Crystal; Symmetry; Theory; Remark; top zone-centre optical mode [cm-1]
La5YSb6; C2/m; PET-MAD-S 1.6 (machine-learned potential); without LO-TO splitting; 128